Calculated properties

We ran GGA-PBEsol on the (10-10) face of Nb2CN (P-3m1) (7.8 Å slab) and found that its workfunction is 3.65 eV.